First-principles data

Formula	Symmetry	Case	Method	Remark	Result
Ti2W3C2N3	P3m1	-	PBEsol+SOC	-	average DOS within approximately ±0.2 eV of the Fermi level 0.457 states/eV per atom; max. atomic spin moment ms 0.249 μ_B; maximum absolute m_orb over all atomic sites 0.003 μ_B
Mg6CuZn	I4/mmm	-	LDA (VWN)	-	average DOS within approximately ±0.2 eV of the Fermi level 0.377 states/eV per atom
ZrMo2N	P4/nmm	-	DFT (PBEsol)	-	average DOS within approximately ±0.2 eV of the Fermi level 0.556 states/eV per atom; GH 127.0 GPa; Hill-averaged Young's modulus 328.0 GPa; elastic modulus C11 458.5 GPa; elastic modulus C12 169.8 GPa; elastic modulus C13 155.2 GPa
NbIr3	P63/mmc	in the WIr3 lattice	r2SCAN+rVV10	doubtful	average DOS within approximately ±0.2 eV of the Fermi level 0.320 states/eV per atom
Li5AuCu4	Cmmm	-	PBEsol+SOC	-	average DOS within approximately ±0.2 eV of the Fermi level 0.287 states/eV per atom
TaSiC2	P63mc	-	r2SCAN meta-GGA	-	average DOS within approximately ±0.2 eV of the Fermi level 0.332 states/eV per atom
Au2P2TeSe3	P1	-	BEEF-vdW	-	average DOS within approximately ±0.2 eV of the Fermi level 0.218 states/eV per atom
HfZrMo4	F-43m	-	TPSS	-	average DOS within approximately ±0.2 eV of the Fermi level 0.542 states/eV per atom
Sc2TiPd3	Cmmm	-	HSE06 hybrid DFT	-	average DOS within approximately ±0.2 eV of the Fermi level 0.557 states/eV per atom
RuAgBi2O6	R3	-	PBEsol+SOC	-	average DOS within approximately ±0.2 eV of the Fermi level 0.507 states/eV per atom; max. atomic spin moment ms 0.287 μ_B; maximum absolute m_orb over all atomic sites 0.011 μ_B
Sn5Pb2Si3	R3m	in the Sn5Ge2Si3 lattice	r2SCAN meta-GGA	-	average DOS within approximately ±0.2 eV of the Fermi level 0.153 states/eV per atom
MgTiCuIn	P4mm	-	LAK	-	average DOS within approximately ±0.2 eV of the Fermi level 0.700 states/eV per atom; mean Fermi velocity ⟨vF⟩ 3.045 10⁵ m/s